Formula & System & Theory & Remark & Specific resistance added to the clean boundary's [fΩ m²] & Specific resistance [fΩ m²] & Mean electron reflection probability [%] & Landauer conductance per area [×10¹⁵ S/m²] \\
\hline
H at the Σ13 (431)[-111] symmetric tilt grain boundary in bcc Mo & interstitial, 3.95 solute atoms per nm² & r²SCAN + Landauer transport & this method missed its lab check on pure metals' clean boundaries; may not be converged & -0.029 & 0.782 & 48.0 & 0.6145 \\
Co impurity in the coherent twin boundary (Σ3 [1-10](111) symmetric tilt) of FCC Cu & substituting for Cu, 6.02 solute atoms per nm² & PBEsol + Landauer transport & the same calculation in r2SCAN missed its lab check on pure metals' clean boundaries; the solute hardly binds there; the solute's site lies off the boundary plane; the functionals differ widely on the added resistance; what a magnetic solute adds depends strongly on the functional; may not be converged & 0.295 & 0.321 & 26.4 & 0.8209 \\
C at a (11-22)[1-100] STGB in hcp Ru & interstitial, 1.06 solute atoms per nm² & PBEsol + Landauer transport & the same calculation in r2SCAN missed its lab check on pure metals' clean boundaries; may not be converged & 0.005 & 0.399 & 40.0 & 1.003 \\